Simulation summary

TASK on r2SCAN geometries run on InP:Ti (F-43m, N_Ti = 6.1×10²⁰ cm⁻³, 3.12% of In sites), neutral dopants repeated periodically, r2SCAN-rVV10 lattice constants of the undoped host, site symmetry -42m, SOC neglected (remark: not checked against measurements; another form is close in energy, and other methods may prefer it) finished: ε̄_d(maj) − EV of the Ti d level in the conduction band, majority spin = 2.25 eV, bottom of the majority-spin titanium d band within the conduction band above the valence-band edge = 2.01 eV, upper band edge of the majority-channel Ti d states in the conduction band relative to the VBM = 2.54 eV, occupation of the Ti d level in the conduction band in the majority-spin channel = 0.0 %, localisation on the Ti atom of the majority-spin Ti d band in the conduction band = 62 %